Computed values

vdW-DF3-opt2 gives the (11-20) facet of Sc₂InS in R3m, #160 (5.3 Å film) a surface energy of 1.2 J/m2.
GGA-PBEsol gives the (100) facet of NbRuAu in Cmcm, #63 (7.6 Å film) a surface energy of 2.3 J/m2.
GGA-PBEsol gives the (11-20) facet of Ge₃Si₆C in R3m, #160 (7.5 Å film) (remark: doubtful: the cells may differ in a second way, such as a distortion that only some of them made, so their differences needn't come from the stated change) a surface energy of 0.9 J/m2.
HSE gives the (010) facet of CaPtAl in Pbcm, #57 (7.5 Å film) (remark: doubtful: it includes the strain energy of another functional's geometry) a surface energy of 1.3 J/m2.
HISS predicts that the (11-20) facet of TiNiAl₂ in P3m1, #156 (5.6 Å film) (remark: doubtful: it includes the strain energy of another functional's geometry) has a surface energy of 1.6 J/m2.
r2SCAN+SOC gives the (10-10) facet of Pd₂Au₃CuSn₆ in P-3m1, #164 (7.2 Å film) (remark: doubtful: it includes the strain energy of another functional's geometry) a surface energy of 0.8 J/m2.
r²SCAN gives the (110) facet of Mo₂C in Pbcn, #60 (3.7 Å film) a surface energy of 3.0 J/m2.
PBEsol+D3(BJ)+U predicts that the (110) surface of MgZn3O4 in Cmcm (11.0 Å film) (remark: doubtful: it includes the strain energy of another functional's geometry) has a surface energy of 1.0 J/m2.